When an O atom (bonded to 1 In, 1 Ga and 1 Zn; 3.62 Å from the defect) at an O vacancy holding one H (charge -1; as H on metal; the missing O was bonded to 2 In and 1 Ga; nearest metals In at 1.9 Å, In at 2.5 Å, Ga at 3.1 Å, Ga at 3.7 Å and Ga at 3.8 Å) in amorphous InGaZnO₄ is calculated with LAK on r²SCAN geometries (remark: such values missed their lab check; a learned potential made the glass; it may ionize in a larger cell; metals trap two of the electrons, and in HSE06 such forms are almost never as stable as charge +1), the nuclear quadrupole coupling constant C_Q of ¹⁷O is 5.25 MHz.